Computed values

Within HSE06 hybrid DFT, the (10-11) surface of Ta5Ni8 [R-3m] (12.2 Å film) is found to have a work function of 4.6 eV.